{"compound": "orthorhombic OSc4Y", "space_group": "Cmcm", "method": "isotropic Eliashberg theory in r2SCAN", "Tc (isotropic Migdal–Eliashberg) [K]": 0.6}
{"compound": "MgZr4C3", "space_group": "R-3m", "method": "isotropic Eliashberg theory in r2SCAN", "Tc (isotropic Migdal–Eliashberg) [K]": 0.0}
{"compound": "BaSn3", "space_group": "P63/mmc", "method": "isotropic Eliashberg theory in r2SCAN", "Tc (isotropic Migdal–Eliashberg) [K]": 2.6}
{"compound": "B2 LaMg", "method": "isotropic Eliashberg theory in r2SCAN", "Tc (isotropic Migdal–Eliashberg) [K]": 1.7}
{"compound": "Y2N", "space_group": "R-3m", "method": "isotropic Eliashberg theory in r2SCAN", "Tc (isotropic Migdal–Eliashberg) [K]": 1.2}
{"compound": "tetragonal N4Zr5", "space_group": "I4/m", "method": "isotropic Eliashberg theory in r2SCAN", "Tc (isotropic Migdal–Eliashberg) [K]": 11.7}
{"compound": "Mg2TiIn4", "space_group": "Cmmm", "method": "isotropic Eliashberg theory in PBEsol", "Tc (isotropic Migdal–Eliashberg) [K]": 1.4}
{"compound": "tetragonal Ag2CaMg4", "space_group": "P4_2/mnm", "method": "isotropic Eliashberg theory in r2SCAN", "Tc (isotropic Migdal–Eliashberg) [K]": 0.0}
{"compound": "body-centered cubic niobium", "method": "isotropic Eliashberg theory in r2SCAN", "Tc (isotropic Migdal–Eliashberg) [K]": 16.5, "experiment": "superconducting temperature = 9.26 K (bcc)"}
{"compound": "orthorhombic Mo4N3", "space_group": "Imm2", "method": "isotropic Eliashberg theory in r2SCAN", "Tc (isotropic Migdal–Eliashberg) [K]": 10.9}
{"compound": "NbSn2", "space_group": "Fddd", "method": "isotropic Eliashberg theory in PBEsol", "Tc (isotropic Migdal–Eliashberg) [K]": 2.2, "experiment": "superconducting temperature = 2.6 K"}
{"compound": "In", "space_group": "I4/mmm", "method": "isotropic Eliashberg theory in r2SCAN", "Tc (isotropic Migdal–Eliashberg) [K]": 4.2, "experiment": "superconducting temperature = 3.4 K (fct)"}